{"compound": "GaAu6Ba2Si2", "space_group": "No. 166", "method": "DFT-r2SCAN", "reflectivity at 450 nm [%]": 45, "reflectivity at 550 nm [%]": 53, "reflectivity at 633 nm [%]": 54, "reflectivity at 650 nm [%]": 53}
{"compound": "Sn2NbHf3C2", "space_group": "No. 156", "method": "DFT-r2SCAN", "reflectivity at 450 nm [%]": 47, "reflectivity at 550 nm [%]": 46, "reflectivity at 633 nm [%]": 47, "reflectivity at 650 nm [%]": 48}
{"compound": "Zn3IrNi4", "space_group": "No. 51", "method": "DFT-r2SCAN", "reflectivity at 450 nm [%]": 58, "reflectivity at 550 nm [%]": 63, "reflectivity at 633 nm [%]": 67, "reflectivity at 650 nm [%]": 67}
{"compound": "GaCuZr", "space_group": "No. 44", "method": "DFT-r2SCAN", "reflectivity at 450 nm [%]": 41, "reflectivity at 550 nm [%]": 45, "reflectivity at 633 nm [%]": 49, "reflectivity at 650 nm [%]": 49}
{"compound": "GaY2", "space_group": "No. 140", "method": "DFT-r2SCAN", "reflectivity at 450 nm [%]": 38, "reflectivity at 550 nm [%]": 38, "reflectivity at 633 nm [%]": 43, "reflectivity at 650 nm [%]": 45}
{"compound": "Zr2TaC3", "space_group": "I4/mmm", "method": "DFT-r2SCAN", "reflectivity at 450 nm [%]": 39, "reflectivity at 550 nm [%]": 38, "reflectivity at 633 nm [%]": 32, "reflectivity at 650 nm [%]": 32}
{"compound": "Sc3RhPd2", "space_group": "P4/mmm", "method": "DFT-r2SCAN", "reflectivity at 450 nm [%]": 25, "reflectivity at 550 nm [%]": 43, "reflectivity at 633 nm [%]": 53, "reflectivity at 650 nm [%]": 55}
{"compound": "YTiIr2Al", "space_group": "I-4m2", "method": "DFT-r2SCAN", "reflectivity at 450 nm [%]": 51, "reflectivity at 550 nm [%]": 49, "reflectivity at 633 nm [%]": 47, "reflectivity at 650 nm [%]": 47}
{"compound": "Zn3La", "space_group": "No. 166", "method": "DFT-r2SCAN", "reflectivity at 450 nm [%]": 65, "reflectivity at 550 nm [%]": 64, "reflectivity at 633 nm [%]": 65, "reflectivity at 650 nm [%]": 65}
{"compound": "Zn2Ag4Zr3", "space_group": "No. 66", "method": "DFT-r2SCAN", "reflectivity at 450 nm [%]": 64, "reflectivity at 550 nm [%]": 67, "reflectivity at 633 nm [%]": 67, "reflectivity at 650 nm [%]": 67}
{"compound": "Ag3Ca", "space_group": "No. 59", "method": "DFT-r2SCAN", "reflectivity at 450 nm [%]": 73, "reflectivity at 550 nm [%]": 82, "reflectivity at 633 nm [%]": 84, "reflectivity at 650 nm [%]": 85}
{"compound": "La7Ag", "space_group": "Fm-3m", "method": "DFT-r2SCAN", "reflectivity at 450 nm [%]": 74, "reflectivity at 550 nm [%]": 75, "reflectivity at 633 nm [%]": 73, "reflectivity at 650 nm [%]": 74}
{"compound": "PdRhLa", "space_group": "No. 74", "method": "DFT-r2SCAN", "reflectivity at 450 nm [%]": 52, "reflectivity at 550 nm [%]": 54, "reflectivity at 633 nm [%]": 60, "reflectivity at 650 nm [%]": 60}
{"compound": "Ga3Rh2Co", "space_group": "No. 123", "method": "DFT-r2SCAN", "reflectivity at 450 nm [%]": 48, "reflectivity at 550 nm [%]": 47, "reflectivity at 633 nm [%]": 47, "reflectivity at 650 nm [%]": 47}
{"compound": "Zn8RuY3", "space_group": "No. 160", "method": "DFT-r2SCAN", "reflectivity at 450 nm [%]": 50, "reflectivity at 550 nm [%]": 53, "reflectivity at 633 nm [%]": 56, "reflectivity at 650 nm [%]": 58}
{"compound": "ordered Sr0.5Ca0.5Bi2", "space_group": "No. 6", "method": "r²SCAN+rVV10", "reflectivity at 450 nm [%]": 54, "reflectivity at 550 nm [%]": 52, "reflectivity at 633 nm [%]": 60, "reflectivity at 650 nm [%]": 61}
{"compound": "Sn2InMg", "space_group": "No. 123", "method": "DFT-r2SCAN", "reflectivity at 450 nm [%]": 84, "reflectivity at 550 nm [%]": 84, "reflectivity at 633 nm [%]": 82, "reflectivity at 650 nm [%]": 82}
{"compound": "Zn2MgBa", "space_group": "No. 62", "method": "DFT-r2SCAN", "reflectivity at 450 nm [%]": 61, "reflectivity at 550 nm [%]": 61, "reflectivity at 633 nm [%]": 63, "reflectivity at 650 nm [%]": 64}
{"compound": "GaPtSr2", "space_group": "No. 160", "method": "r²SCAN+rVV10", "reflectivity at 450 nm [%]": 51, "reflectivity at 550 nm [%]": 47, "reflectivity at 633 nm [%]": 59, "reflectivity at 650 nm [%]": 58}
{"compound": "Ir2MoTi3", "space_group": "No. 123", "method": "DFT-r2SCAN", "reflectivity at 450 nm [%]": 53, "reflectivity at 550 nm [%]": 56, "reflectivity at 633 nm [%]": 63, "reflectivity at 650 nm [%]": 64}
{"compound": "MnWNb2", "space_group": "No. 225", "method": "DFT-r2SCAN", "reflectivity at 450 nm [%]": 56, "reflectivity at 550 nm [%]": 64, "reflectivity at 633 nm [%]": 67, "reflectivity at 650 nm [%]": 67}
{"compound": "SnRhCu2", "space_group": "No. 123", "method": "DFT-r2SCAN", "reflectivity at 450 nm [%]": 54, "reflectivity at 550 nm [%]": 48, "reflectivity at 633 nm [%]": 53, "reflectivity at 650 nm [%]": 53}
{"compound": "SnIn4Ag3Ba2", "space_group": "No. 115", "method": "DFT-r2SCAN", "reflectivity at 450 nm [%]": 52, "reflectivity at 550 nm [%]": 54, "reflectivity at 633 nm [%]": 56, "reflectivity at 650 nm [%]": 56}
{"compound": "SrZn2Al6", "space_group": "P4/mmm", "method": "DFT-r2SCAN", "reflectivity at 450 nm [%]": 77, "reflectivity at 550 nm [%]": 78, "reflectivity at 633 nm [%]": 76, "reflectivity at 650 nm [%]": 75}